Simulation summary

r2SCAN meta-GGA run on hexagonal Y3CuGeS7(10-11) surface in P63 finished: surface energy = 0.74 J/m2
r2SCAN+rVV10 run on CaTiO3 (010)/V2MoO8 (010) interface finished: work of interfacial separation = 2.22 J/m2, closest atomic contact across the interface = 1.93 Å, interfacial dipole energy = -4.55 eV
r2SCAN+rVV10 with HSE06 band edges run on Fm-3m AcH2(110) on Immm CsS(101) (remark: this method failed a lab check: a barrier's change between two metals on one substrate) finished: n-type Schottky barrier = 0.172 eV, p-type Schottky barrier = 2.53 eV
r2SCAN+rVV10 run on Au (110)/tetragonal GeO2 (110) interface, fit 2 finished: closest atomic contact across the interface = 2.23 Å, interfacial dipole energy = -0.995 eV
r2SCAN+rVV10 run on ZrN (100)/Cr (100) interface finished: work of interfacial separation = 1.80 J/m2, closest atomic contact across the interface = 2.17 Å, ΔΦ (ZrN relative to Cr) = -1.60 eV
r2SCAN+rVV10 run on SrMoO4 (112)/RbHoO2 (10-14) interface finished: work of interfacial separation = 0.869 J/m2, closest atomic contact across the interface = 2.51 Å, interfacial dipole energy = 2.07 eV
r2SCAN+rVV10 with HSE06 band edges run on GaAsO4 (01-12) on top of trigonal GeO2 (10-11) finished: valence band offset ΔE_v (positive if lower in GeO2) = 0.0891 eV, conduction band offset ΔE_c (positive if lower in GeO2) = -0.0330 eV
a dielectric-dependent hybrid with spin–orbit coupling run on AgNbO3/CaHfO3 interface (substrate: SrTiO3(001)) (remark: this method failed a lab check: barrier for electrons) finished: conduction band offset ΔE_c (positive if lower in AgNbO3) = 3.30 eV
a learned potential, on a structure that it relaxed and DFT didn't run on tetragonal Ti3P in P42/n, partner: sapphire(0001) finished: adhesion energy per unit area on α-Al2O3(0001) from a machine-learned interatomic potential (MLIP-optimized geometry, no DFT optimization) = 1.62 J/m2, ratio of work of adhesion on sapphire(0001) to work of cohesion (computed and relaxed with a machine-learning potential, not DFT) = 0.35, ML-potential interfacial energy γ_int on sapphire(0001) (geometry optimized with the same potential, not with DFT) = 2.67 J/m2
r2SCAN+rVV10 run on Im-3m Fe(111) on R-3m CdCl2(0001) finished: closest atomic contact across the interface = 2.43 Å, interfacial dipole energy = -0.108 eV
r2SCAN+rVV10 with HSE06 band edges run on Cr (100)/ZnTe (100) Schottky contact, fit 2 (remark: this method failed a lab check: a barrier's change between two metals on one substrate) finished: n-type Schottky barrier = 0.556 eV, p-type Schottky barrier = 1.48 eV
r2SCAN+rVV10 run on tetragonal ZrO2 (100)/Cu2ZnSnS4 (100) interface finished: work of interfacial separation = 0.491 J/m2, closest atomic contact across the interface = 1.67 Å, interfacial dipole energy = -1.32 eV